Simulation summary

Calculations on a Sr(111) coating on LaB6(111) (calcium hexaboride type) with r2SCAN+rVV10 yield an ideal work of separation of 1.27 J m⁻², a work of adhesion Wad (at most 2γ_metal) of 0.86 J m⁻², a wetting angle θ of 0 ° and an equilibrium interfacial distance d0 of 2.29 angstrom.
With r2SCAN+rVV10, we obtain for tetragonal BiOBr(001) with a cubic MgSe2(100) overlayer an ideal work of separation of 0.20 J m⁻², a shortest interatomic distance across the interface of 3.37 angstrom and an interface dipole potential of 0.11 eV.
Calculations on tetragonal SnO2(100) with a monoclinic TiO(001) overlayer with r2SCAN+rVV10 (remark: this method failed a lab check: work of separation) yield an ideal work of separation of 3.61 J m⁻².
Calculations on tetragonal AlInP2(100) [zincblende (110)] with an orthorhombic GeS(100) overlayer with r2SCAN+rVV10 yield an ideal work of separation of 0.41 J m⁻², a shortest interatomic distance across the interface of 2.38 angstrom and an interface dipole potential of -0.28 eV.
With r2SCAN+rVV10, we obtain for Pnnm Pd2B(010) on Pnma YF3(111) (remark: this method failed a lab check: work of separation) an ideal work of separation of 0.67 J m⁻².
Calculations on hexagonal GdInO3(10-10) with a zinc-blende AlSb(100) overlayer with r2SCAN+rVV10 yield an ideal work of separation of 1.81 J m⁻², a shortest interatomic distance across the interface of 1.75 angstrom and an interface dipole potential of 1.88 eV.
With r2SCAN+rVV10, we obtain for R-3c TeO3(11-20) on P-4m2 CdZnTe2(100) [zincblende (110)] an ideal work of separation of 1.38 J m⁻², a shortest interatomic distance across the interface of 1.87 angstrom and an interface dipole potential of 1.86 eV.
Calculations on tetragonal Ba2ZnN2(110) with a cubic CsAu(110) overlayer with r2SCAN+rVV10 yield an ideal work of separation of 0.49 J m⁻², a shortest interatomic distance across the interface of 3.31 angstrom and an interface dipole potential of -0.22 eV.